Within DFT (PBEsol), diffusion of the Ti self-interstitial along the (011) twin boundary in C54 TiSi2 (axes labelled shortest to longest as a, b, c) (remark: not checked against measurements) is found to have a defect segregation energy, E_seg, from the TiSi2 bulk to the boundary (negative for attraction) of -1.85 eV. Within HSE06 hybrid DFT, an interstitial O2 molecule in amorphous In-Ga-Zn oxide (In:Ga:Zn = 5:1:3) (at a site beside a void where it rests at charge 0 as a triplet O2 molecule, with O bonded to Zn at 2.40 Å, In at 2.62 Å, and O bonded to no metal) (remark: a learned potential made the glass; not checked against measurements, and a related check on crystals missed; one site in one model) is found to have an E_CBM - E(0/-2) of 0.45 eV, an E_CBM - E(0/-1) of 0.49 eV and an E_CBM - E(-1/-2) of 0.41 eV. gaseous Rh(PF3) (name: (trifluorophosphine)rhodium) was studied in binary-encounter-Bethe (BEB) theory on Hartree-Fock orbitals with an ωB97M-V threshold (remark: not checked against measurements; Hartree-Fock's electronic state may differ from DFT's), where its electron-impact ionisation rate coefficient for Maxwellian electrons at kT = 2 eV equals 3.7e-16 m³/s, its electron-impact ionisation rate coefficient for Maxwellian electrons at kT = 3 eV equals 2.5e-15 m³/s, its electron-impact ionisation rate coefficient for Maxwellian electrons at kT = 5 eV equals 1.4e-14 m³/s and its electron-impact ionisation rate coefficient for Maxwellian electrons at kT = 10 eV equals 6.9e-14 m³/s. P on Ga's site in ZnInGaO4 in R3m (ordered model, charge +2, no free-carrier scattering, 1e20 defects/cm³, averaged over directions) was studied in PBEsol (partly with r²SCAN force constants) + T-matrix and Boltzmann transport (remark: the same calculation in r2SCAN missed its lab check on dopants that give free carriers; the defect's scattering is probably a little low; the real, disordered material conducts heat much less well), where its phonon heat conductivity at a temperature of 200 K equals 32.8 W/mK, its phonon heat conductivity at a temperature of 400 K equals 14.5 W/mK and its phonon heat conductivity at a temperature of 600 K equals 9.32 W/mK.